Calculated properties

[HSE06-D3//r2SCAN+rVV10] HfCp(NMe2)3 adsorbed on a free monolayer of WS2, associative (non-dissociative) adsorption at 0.72 nm⁻² (remark: not checked against measurements): energy of adsorption, negative when adsorption is favorable = -1.12 eV
[RPBE//rev-vdW-DF2] HCOOH(ad) on a Mo(110) slab preloaded with 2.3 C5H4Et groups per nm², 1.75 nm² surface supercell (remark: the same calculation in rev-vdW-DF2 missed its lab check on clean surfaces): Ead (negative = bound) = -0.42 eV
[HSE06-D3//r2SCAN+rVV10] SiMe3Cl adsorbed on zinc-blende ZnS(110), with one H2S for each top Zn, a third of them split into SH and H, associative (non-dissociative) adsorption at 0.82 nm⁻² (remark: not checked against measurements): energy of adsorption, negative when adsorption is favorable = -0.53 eV
[HSE06-D3//r2SCAN+rVV10] HNMe2 adsorbed on AlN(10-10), with one OH on each top Al and one H on each top N, associative (non-dissociative) adsorption at 1.08 nm⁻² (remark: not checked against measurements; the surface is metastable, as it has a lower form): energy of adsorption, negative when adsorption is favorable = -0.67 eV